Simulation summary

[HSE06] monoclinic TiMnO4 (titanium manganese oxide) in P2/c (remark: not the ground state): formation energy = -2.38 eV atom⁻¹